Computed values

hexagonal cadmium telluride (+1.6% biaxial strain parallel to (10-10)) was studied in LDA, where its mean electron effective mass equals 0.05 m_e. In the lab, unstrained CdTe (zincblende, F-43m) shows an electron mass of 0.1 m_e (300 K).
Within r²SCAN, Ru2La3Ge3 in C2/m, #12 is found to have a volume of 23.6 Å³/atom.
Pb3ZnSe3Te in Pm was studied in LDA (remark: doubtful: it includes the strain energy of another functional's geometry), where its formation energy equals -0.32 eV/atom.
Within HSE06+D3(BJ), Sn3TiTeS7 in Pm, #6 (remark: doubtful: it includes the strain energy of another functional's geometry) is found to have a formation energy of -0.71 eV/atom.
Co13Rh3 in Cmm2, #35 was studied in r²SCAN, where its net magnetic moment equals 1.62 μB/atom.
C10H8I2N2Pt in C2/c, #15 (under an applied pressure of 1.5 GPa) was studied in HSE06+D3 (remark: doubtful), where its hole mass (harmonic mean over directions) equals 2.385 m_e.
Nb2MoS2Se4 in P3m1 was studied in r²SCAN+rVV10, where its formation energy equals -0.95 eV/atom.
Within PBEsol, LuInSc2Tl4Se8 in C2/m (at 1 GPa) is found to have a calculated band gap of 0.00 eV.
Within HSE06, Ni3CuSn3 in Cm is found to have a formation energy of -0.12 eV/atom.
Ge2SeTe in Pm was studied in HSE06, where its calculated band gap equals 0.20 eV.
Within HISS, Ni5Co7 in Pmm2, #25 (remark: doubtful: the cell isn't fully relaxed) is found to have a density of states within about 0.4 eV of the Fermi level of 0.277 states/eV per atom, a spin polarisation near the Fermi level of -21.28 % and a largest spin moment on one atom of 2.323 μB.
Within OFR2, InRhIrTi in I-4m2, #119 (remark: doubtful: it includes the strain energy of another functional's geometry) is found to have a formation energy of -0.68 eV/atom.
ZrSi6CGe6 in R3m, #160 was studied in MACE-MPA-0 (machine-learned potential), where its formation energy equals 0.16 eV/atom.
SnCaSr4S6 in C2/m, #12 was studied in EV93, where its calculated band gap equals 2.54 eV.
Within PET-OMat-S (machine-learned potential), PtRhIr2Ca4N4 in Fmmm, #69 is found to have a lowest optical phonon at the zone centre (negative if imaginary) of 62.02 cm⁻¹.
Within CHGNet 0.3.0 (machine-learned potential), M-yttrium niobate (-2.25% biaxial strain parallel to (010), zero out-of-plane strain) is found to have an energy relative to the unstrained cell of 14.38 meV/atom and a mean in-plane stress, positive in tension of -8.281 GPa.